Calculations on SrAgPoF (space group P4/nmm) with HSE06 yield a calculated smallest direct gap of 1.36 eV.

Calculations on KIrO4 (space group I41/a) with r2SCAN yield a magnetic moment of 0.0 μB per atom.

Calculations on Ba4NI4F (space group I222) with r2SCAN+rVV10 yield a mass density of 5.01 g/cm^3, a formation energy with respect to competing phases of -6 meV per atom and a cohesive energy of the solid of 4.21 eV atom⁻¹.

Calculations on BaCuScS3 (space group Cmcm) with r2SCAN yield a formation enthalpy of -1.9 eV atom⁻¹.

With r2SCAN+U, we obtain for KLaCoO4 (space group P4/nmm) (remark: the magnetic order is undecided) a highest magnetic moment on any atom of 2.29 Bohr magnetons, a magnetic polarization J of 0.00 T, a magnitude of the spin polarization at the Fermi level of 0.0 % and a ferromagnetic stabilization energy relative to the lowest competing magnetic order of -1 meV per magnetic atom.

Calculations on Sc3NiSi3 (space group C2/m) with r2SCAN yield a magnetic moment of 0.0 μB per atom.

With r2SCAN+rVV10, we obtain for CaNdMg4Sb4 (space group P-3m1) a mass density of 4.56 g/cm^3, a formation energy with respect to competing phases of 9 meV per atom and a DOS at the Fermi level of 0.19 per eV per atom.

With r2SCAN, we obtain for Ag3BO3-II a formation enthalpy of -1.0 eV atom⁻¹.